Si: the Si(001) surface with 1 B and 2 Si added, structure c760b6
functional: PBEsol
net change in energy since the start: 0.10 eV